First-principles data

Q: What does PBEsol on HSE06 geometries give for a Ga vacancy defect paired with Hf substituting for In in monoclinic InGaZnO$_{4}$ in P2/m (Ga and Zn ordered in rows, charge -1, spin 1/2, on the In site with 6 O at a mean 2.19 Å, about C1 symmetry)?
A: The net spin magnetization summed over all Ga sites is -0.01 electrons, the net spin magnetization summed over all Hf sites is 0.00 electrons, the net spin magnetization summed over all In sites is 0.00 electrons, the net spin magnetization summed over all O sites is 0.93 electrons and the net spin magnetization summed over all Zn sites is 0.07 electrons.

Task: estimate the DD-PBE0 on HSE06 geometries result for a Ga vacancy defect in wurtzite GaN (charge -1, spin 1, about Cs symmetry).
Answer: net spin magnetization summed over all Ga sites -0.02 electrons and net spin magnetization summed over all N sites 2.02 electrons

Task: estimate the HSE06 result for Ni substituting for Ga in β-Ga$_{2}$O$_{3}$ (charge -1, spin 1, on the Ga site with 6 O at a mean 2.00 Å, about Cs symmetry).
Answer: net spin magnetization summed over all Ga sites 0.01 electrons, net spin magnetization summed over all Ni sites 1.75 electrons and net spin magnetization summed over all O sites 0.24 electrons

Q: What does PBEsol on HSE06 geometries give for a P vacancy defect in zinc-blende GaP (charge -2, spin 1/2, about C2 symmetry) (remark: this charge is never the stable one)?
A: The net spin magnetization summed over all Ga sites is 0.59 electrons and the net spin magnetization summed over all P sites is 0.41 electrons.